Crystal & System & Method & Remark & ¹⁷O quadrupolar coupling constant C_Q [MHz] \\
\hline
low-density amorphous InGaZnO4 (5.24 g/cm³) & O atom (bonded to 3 In and 1 Ga at 1.84 to 2.54 Å), defect-free, quenched sample 8 & HSE06 on r2SCAN geometries & such values missed their lab check; a learned potential made the glass & -2.75 \\